According to r2SCANh, K2Ag2GeS4 (Fddd) has a magnetic moment of 0.00 μB per atom.